First-principles data

[hybrid DFT (HSE06)] AuAg6Zn2, (110) film, about 11 Å thick (on the ordered crystal's own axes), with Cu for the outermost Ag (remark: doubtful: the cells may differ in a second way, such as a distortion that only some of them made, so their differences needn't come from the stated change): workfunction = 4.42 eV
[BLYP] Pd3Se (space group Cmcm), (110) surface, 9.1 Å film: workfunction = 4.59 eV
[TASK] YPd2Sn, (110) film, about 7 Å thick: workfunction = 3.11 eV
[DFT (PBEsol)] tetragonal TaV5W4 (110) (space group P4/mmm), d_slab = 8.7 Å: workfunction = 4.85 eV
[DFT (r2SCAN)] tetragonal Hf4CN3 (110) (space group P4/mmm), d_slab = 11.3 Å: workfunction = 2.28 eV
[DFT (r2SCAN)] MoVSe4 (space group Pm), sheet, 1 layer: workfunction = 5.55 eV
[DFT (r2SCAN)] orthorhombic SrNi2Si (100) (space group Pmmn), d_slab = 7.9 Å: workfunction = 3.29 eV
[hybrid DFT (HSE06)] monoclinic Hf2Mo2C3 (001) (space group C2/m), d_slab = 15.6 Å: workfunction = 3.91 eV
[DFT (PBEsol)] orthorhombic V2FeGa (110) (space group Ama2), d_slab = 5.6 Å (remark: doubtful): workfunction = 4.49 eV
[DFT (r2SCAN)] tetragonal CaCuSn (100) (space group P4/nmm), d_slab = 4.4 Å: workfunction = 3.46 eV
[BEEF-vdW] cubic CrMnRuAs (110) (space group F-43m), d_slab = 8.3 Å: workfunction = 4.53 eV
[DFT (r2SCAN)] hexagonal RhAl2 (10-10) (space group P-62m), d_slab = 18.4 Å: workfunction = 4.64 eV
[HSE03] Ni2TeSe3, 2D slab: workfunction = 4.79 eV
[r²SCAN+rVV10] Ta4Mo (space group R-3m), (0001) surface, 14.1 Å film: workfunction = 3.71 eV
[DFT (PBEsol)] hexagonal CoIn (10-11) (space group P6/mmm), d_slab = 10.4 Å: workfunction = 4.24 eV
[HSE12s] orthorhombic TaIr (001) (space group Pmma), d_slab = 4.8 Å: workfunction = 4.61 eV